We ran DFT-r2SCAN on FeCo₄Pt(10-10) [No. 191] (film thickness 13.8 Å) and found that its electronic DOS in a window of about ±0.2 eV centered on the Fermi energy is 0.712 states/eV per atom, its spin polarization near the Fermi level is -67.47 % and its maximum local spin moment is 3.098 Bohr magnetons.